First-principles data

rVV10 predicts that ordered Zr0.8Ti0.2N (No. 12) has an electronic density of states near the Fermi level (within about 0.2 eV) of 0.389 states/eV per atom.

PBE+rVV10L gives InNaO (P4/mmm) a mean atomic volume of 17 Å3/atom.

DFT-PBEsol predicts that CsCNO (No. 62) has a ΔEf of -1.0 eV/atom.

PW91 predicts that WC-type MoC (+0.75% shear deformation between [1-100] and [11-20]) has an electronic density of states near the Fermi level (within about 0.2 eV) of 0.213 states/eV per atom and an average vF of 5.578 10⁵ m/s.

DFT-r2SCAN gives GaAuSTe (No. 69) (same cell size and shape as InGaSTe) a mean nearest-neighbour (NN) spacing of 2.729 Å and an avg. NN distance at the Au site (4 neighbors) of 2.556 Å.

DFT-PBEsol predicts that delta3-MoN (-3% uniaxial strain parallel to [0001]) has an average lateral strain of 1.080 %.

MACE-MPA-0 (machine-learned potential) gives CoAg (R-3m) (+2.25% uniaxial strain along [0001]) a mean atomic volume of 15 Å3/atom.

DFT-PBEsol gives AlSc2N3 (No. 12) a D_calc of 4.268 g/cm³, a mean nearest-neighbour (NN) spacing of 2.127 Å, a length of lattice vector a of 13.50 Å, a lattice parameter b of 3.072 Å, a cell length c of 6.126 Å and a conventional-cell β of 103.3 deg.

MACE-MPA-0 (machine-learned potential) predicts that HgS (No. 186) (P63mc (form 2) before relaxation) has a total energy with respect to the P63mc structure (form 1) of 0.93 meV per atom.

PBE+D3(BJ) predicts that PtSnS2Se2 (No. 164) has a length of lattice vector a of 3.692 Å, a cell length c of 10.81 Å, a D_calc of 6.972 g/cm³ and a mean nearest-neighbour (NN) spacing of 2.556 Å.

DFT-r2SCAN gives W3MoO12 (Cm) (-2.4% uniaxial strain along [100]) a length of lattice vector a of 10.47 Å, a lattice parameter b of 10.80 Å, a cell length c of 3.949 Å, a D_calc of 6.243 g/cm³, a mean nearest-neighbour (NN) spacing of 1.785 Å and a shortest bond length from Mo to its first coordination sphere of 1.719 Å.

MACE-MPA-0 (machine-learned potential) predicts that GaScO3 (R32) (remark: without LO-TO splitting) has a highest-frequency Γ mode without LO–TO splitting of 628 cm⁻¹.

DFT-PBEsol gives AuFeV2 (No. 123) a length of lattice vector a of 3.129 Å, a D_calc of 11.01 g/cm³ and a shortest bond length from Fe to its first coordination sphere of 2.488 Å.

r²SCAN+rVV10 gives GaBNP (No. 187) (-0.5% biaxial strain parallel to (0001)) a computed band gap Eg of 1.0 eV.

WC predicts that CoPdNi2Si8 (Cm) has an electronic density of states near the Fermi level (within about 0.4 eV) of 0.219 states/eV per atom.

PBE0 gives zinc-blende AlP a computed smallest direct gap of 4.803 eV. As measured, it has a smallest direct gap of 3.6 eV (298 K, at zone centre).